First-principles data

monoclinic CoNi₃Pt₂ (Cm, #8) was studied in HSE06, where its magnetic moment equals 0.92 μB per atom.
The (11-20) facet of rhombohedral NiRuSi₂Ta₂ (R3m, #160) (8.1 Å thick) was studied in PBEsol, where its computed band gap equals 0.00 eV.
Within r2SCAN, the (100) facet of tetragonal PSU (P4/nmm, #129) (5.6 Å thick) is found to have a work function of 3.84 eV.
rhombohedral La₂MgO₆V (R-3, #148) was studied in HSE06, where its computed gap between filled and empty levels equals 2.795 eV and its largest spin moment on one atom equals 0.942 μB.
Within PBEsol+SOC, cubic Cl₆PtTl₂ (Fm-3m, #225) is found to have a computed widest gap near the Fermi level of 1.429 eV and a computed gap between filled and empty levels of 1.429 eV.
Within HSE06, a lead-for-indium substitution (PbIn) in rhombohedral Al₂GaInO₆ (R3m, #160) (1 out of 4) (remark: doubtful: it includes the strain energy of another functional's geometry) is found to have a substitution energy of 3.67 eV.
A neutral molybdenum vacancy (VMo) in tetragonal Al₅CuMoW (P4/mmm, #123) (vs. pure elements, 32 atoms/cell) was studied in MACE-MPA-0 (machine-learned potential), where its formation energy equals 1.31 eV.
Within LDA, Mn3B4 (Immm) (remark: doubtful: it includes the strain energy of another functional's geometry) is found to have a formation energy of -0.44 eV per atom. As measured, Mn3B4 (Immm) has a formation enthalpy of -236.4 kJ/mol (orthorhombic, 298 K).
The (11-20) facet of rhombohedral Cd₅SSeTe₃ (R3m, #160) (4.4 Å thick) was studied in HSE06, where its electron affinity equals 3.28 eV.
monoclinic Al₃As₆BGa₂ (Pm, #6) was studied in HSE06, where its computed widest gap near the Fermi level equals 1.314 eV and its computed gap between filled and empty levels equals 1.314 eV.
The (110) facet of cubic RuSnTiV (F-43m, #216) (8.9 Å thick) was studied in PBEsol, where its magnetic moment equals 0.67 μB per atom.
Within r2SCAN+rVV10, Fe substituting for Ir in RuIr3 (Pm-3m) (1 in 24) is found to have a density of states within about 0.4 eV of the Fermi level of 0.852 states/eV per atom, a spin polarisation near the Fermi level of -0.89 % and a largest spin moment on one atom of 3.157 μB.